Simulation summary

* HfTiF6 (R-3m), (01-12) surface, ending in F over HfTiF4, from the bulk band edges: r2SCAN+U E_vac − E_VBM 4.2 eV
* Ca4ZrN4 (P-1), (2-21) face, outermost layer Ca4ZrN4, subsurface Ca4ZrN4: r2SCAN meta-GGA surface energy γ 1.4 J/m^2
* CaAu3Al7 (R-3c), (10-11) face, outermost layer Al, subsurface AuAl: r2SCAN meta-GGA γ_avg 1.21 J/m^2, average isotropic surface stress (positive = tensile) 0.2 N/m
* ZnP2S6 (C2/c), cobalt at the zinc position: r2SCAN with HSE06 band edges (remark: further charges may be stable) charge-state transition level (+1/0) referenced to the VBM 0.45 eV, charge-state transition level (+1/0) under the CBM 2.59 eV, charge-state transition level (0/−1) referenced to the VBM 2.15 eV, charge-state transition level (0/−1) under the CBM 0.89 eV, charge-state transition level (−1/−3) referenced to the VBM 2.32 eV, charge-state transition level (−1/−3) under the CBM 0.73 eV
* Ba3SrZn2W2O12 (R3m), aluminum at the zinc position, 3a site (0, 0, 0.12), most favorable growth conditions for the defect: r2SCAN with HSE06 band edges (remark: further charges may be stable) ΔEf(q = +1) with the Fermi energy at the VBM -3.08 eV
* trigonal Se (P3121), Br on Se's site, in the growth that favours it most: r2SCAN+rVV10 with HSE06 band edges ΔEf(q = +1) with the Fermi energy at the VBM 1.17 eV, ΔEf(q = 0) with the Fermi energy at the VBM 1.77 eV, ΔEf(q = -1) with the Fermi energy at the VBM 2.58 eV
* Ba2LaSbO6 (R-3), antimony-on-lanthanum antisite: r2SCAN with HSE06 band edges charge-state transition level (+2/0) referenced to the VBM 2.93 eV, charge-state transition level (+2/0) under the CBM 2.93 eV, charge-state transition level (0/−2) referenced to the VBM 4.36 eV, charge-state transition level (0/−2) under the CBM 1.49 eV, charge-state transition level (−2/−4) referenced to the VBM 4.42 eV, charge-state transition level (−2/−4) under the CBM 1.44 eV
* In4Sn3O12 (P1), nitrogen at the oxygen position, 1a site (0.57, 0.1, 0.46), most favorable growth conditions for the defect: r2SCAN with HSE06 band edges (remark: further charges may be stable) ΔEf(q = +3) with the Fermi energy at the VBM -1.80 eV, ΔEf(q = +2) with the Fermi energy at the VBM 0.08 eV, ΔEf(q = +1) with the Fermi energy at the VBM 2.03 eV, ΔEf(q = 0) with the Fermi energy at the VBM 3.28 eV, ΔEf(q = -1) with the Fermi energy at the VBM 4.92 eV
* NaMoSbO5 (P21/c), (100) surface, ending in O over Na: r2SCAN meta-GGA surface relaxation Δz of the outer O atoms (relative to the slab center, outward positive) -0.18 Å
* PbFCl-type GdOCl, (001) face, outermost layer Cl, subsurface Gd, from the bulk band edges: HSE06 hybrid DFT E_vac − E_VBM 8.3 eV
* PrNi2In (Pmma), (100) face, outermost layer Ni, subsurface PrNiIn: r2SCAN meta-GGA workfunction 3.9 eV
* Sr3AlAs3 (Cmce), Si on Al's site, in the growth that favours it most: r2SCAN+rVV10 with HSE06 band edges (remark: further charges may be stable) formation energy (EF = Eg/2) 0.42 eV
* TmOI (P4/nmm), iodine vacancy, in the growth limit that most favours this defect: r2SCAN+rVV10 with HSE06 band edges formation energy (EF = Eg/2) -0.18 eV
* C10H14Cl2N4O7P2 (C2/c), self-trapped hole: r2SCAN+rVV10 polaron stabilization energy 0.47 eV, height of the level above the top of the valence band 1.09 eV, lattice distortion energy 0.62 eV, activation energy for hopping 0.47 eV
* Tb5Tl3 (I4/mcm), (110) surface, ending in Tb2Tl2 over 2 Tb: r2SCAN meta-GGA workfunction 3.9 eV
* Au0.5Nb0.5 (Im-3m), configurationally random alloy: r2SCAN meta-GGA (remark: The cell didn't keep the structure that is given, since its atoms lie 0.33 Å (rms) from their sites and it was strained by 9%, so its values are those of a distorted form) formation enthalpy 0.0 eV/atom
* Y6RuI10 (P-1), (001) face, outermost layer I, subsurface I and I: r2SCAN+rVV10 mean in-plane tensile surface stress 0.0 N/m
* HfO2, He migration by the interstitial mechanism, polar orthorhombic, charge 0: r2SCAN meta-GGA (remark: this method missed its lab check) migration energy barrier in the [0 0 1] direction 1.42 eV
* CuHg2AlTe4 (Pmn21), F on Te's site, site 2a at 0 0.14 0.65, in the growth that favours it most: r2SCAN+rVV10 with HSE06 band edges formation energy (EF = Eg/2) 1.67 eV
* α-PbO (P4/nmm), lanthanum at the lead position: r2SCAN+rVV10 with HSE06 band edges (remark: further charges may be stable) charge-state transition level (+1/0) referenced to the VBM 1.87 eV, charge-state transition level (+1/0) under the CBM 0.02 eV
* Y3CuGeS7 (P63), Y vacancy: r2SCAN with HSE06 band edges (remark: further charges may be stable) ZPL of the conduction-band-to-defect transition (initial charge state -2) 1.51 eV, Franck-Condon shift dFC for capture of an electron by a center of charge -2 0.37 eV, average phonon energy for electron capture in charge state -2 24 meV, lower limit of the Huang-Rhys parameter for electron capture at q = -2 15.5, classical energy barrier to non-radiative electron capture by the defect in charge state -2 0.87 eV, emission peak energy for radiative electron capture in charge state -2 1.14 eV
* Y2NBr2Cl (C2/m): r2SCAN+rVV10 volume 24 Å³ per atom
* CaMn2P2 (P-3m1), (10-10) face, outermost layer MnP, subsurface Ca, from the bulk band edges: r2SCAN meta-GGA E_vac − E_VBM 4.9 eV
* ZnP4O11 (P-1), (010) face, outermost layer O, subsurface O, 2 O, P, PO, P and O, from the bulk band edges: r2SCAN meta-GGA E_vac − E_VBM 9.0 eV
* Ta2PdSe2S4 (C2/m): r2SCAN+rVV10 minimum palladium–sulfur bond distance d_min 2.34 Å, minimum tantalum–sulfur bond distance d_min 2.47 Å, minimum tantalum–selenium bond distance d_min 2.63 Å
* Pt3Si (C2/m), neutral platinum vacancy, 4g site at (0, 0.18, 0), under Pt-rich conditions: r2SCAN meta-GGA E_f (unrelaxed) 1.40 eV, variation of the total magnetic moment 0.0 μ_B
* α-SrCN2 (Pnma), strontium vacancy, in the growth limit that most favours this defect: r2SCAN with HSE06 band edges (remark: further charges may be stable) formation energy (EF = Eg/2) 3.77 eV
* InV2O5 (Cmcm): r2SCAN meta-GGA saturation magnetic polarisation Js 0.36 T, spin polarization at EF 100 %
* CaO2 (C2/c), C on O's site: r2SCAN with HSE06 band edges (remark: further charges may be stable) charge-state transition level (+2/0) referenced to the VBM 1.01 eV, charge-state transition level (+2/0) under the CBM 4.16 eV
* Cu2InAlS4 (I-4), (101) face, outermost layer S, subsurface In, S and Al, from the bulk band edges: r2SCAN meta-GGA E_vac − E_VBM 5.5 eV
* Co3(BO3)2 kotoite, neutral oxygen vacancy, Wyckoff site 8h, x = 0.2, y = 0.71, z = 0.36, oxygen-rich growth: r2SCAN+U energy of formation 6.1 eV
* Hf2ON2 (P1), carbon at the nitrogen position, Wyckoff position 1a (0.98, 0.2, 0.92): HSE06 hybrid DFT charge-state transition level (+1/0) referenced to the VBM 0.79 eV, charge-state transition level (+1/0) under the CBM 2.38 eV, charge-state transition level (0/−1) referenced to the VBM 1.23 eV, charge-state transition level (0/−1) under the CBM 1.94 eV